* ZnZrN in I4/mmm: r²SCAN E_f -0.96 eV/atom
* Ca3C3Te in Cmcm: r2SCAN+rVV10 net magnetization 0.00 μB/atom
* CoSnO4 in Pbcn: r2SCAN+U+rVV10 E_f -1.40 eV/atom
* Cu4AlP2 in Cm: r2SCAN+rVV10 V/N 15.0 Å³ per atom
* Nb5Si2 in C2/c: r²SCAN computed band gap Eg 0.00 eV
* HfVOsAl in F-43m: r²SCAN bulk elastic modulus 176 GPa
* NaSrNbVO6 in Fdd2: PBEsol E_f -2.68 eV/atom
* LaOsO4 in P2_1/c: HSE06 computed band gap Eg 2.28 eV
* BiInO3 in P-1: r²SCAN mass per unit volume 8.39 g/cm³, E_compound − E_competing phases 23 meV per atom, atomization energy per atom 4.19 eV/atom
* PmP2O6Br in P-1: r2SCAN+rVV10 mass per unit volume 3.49 g/cm³, E_compound − E_competing phases 45 meV per atom
* SrCuC in P-1: r²SCAN mass per unit volume 4.88 g/cm³, E_compound − E_competing phases 38 meV per atom, atomization energy per atom 4.52 eV/atom, density of states at the Fermi energy 0.18 per eV per atom
* TiNb2Fe4Al in P4/mmm, double counting: fixed, bands: pbesol, kelvin: 600: PBEsol+DMFT at 600 K with a fixed double counting, paramagnetic DMFT-calculated electronic gap of the paramagnet 0.0 eV, DMFT mass renormalization 1.55, Sommerfeld constant per formula unit calculated within DMFT 23.4 mJ/(mol K²), maximum persistent local magnetic moment along one axis in the paramagnetic state (DMFT) 0.35 Bohr magnetons, largest DMFT instantaneous on-site magnetic moment (z component) 1.71 Bohr magnetons